r2SCAN+rVV10 run on amorphous SiO₂ with 4.1 OH per 100 Å² of surface, reaction O-H* + Al(iBu)3 → O-Al(iBu)2* + isobutane (Al(iBu)3 = triisobutylaluminium), 1.45 nm² cell (remark: one patch of a glass that a learned potential made; the reference surface relaxed to a lower form; the slab has a lower form) finished: length of the new Al-O bond in the product = 1.84 Å
r2SCAN+rVV10 run on hydroxylated monoclinic HfO2(001), with 7.6 bridging OH per nm², reaction O-H* + AlMe2(OiPr) → O-AlMe(OiPr)* + CH4 (first ligand exchange), 1.06 nm² cell finished: length of the new Al-O bond in the product = 1.78 Å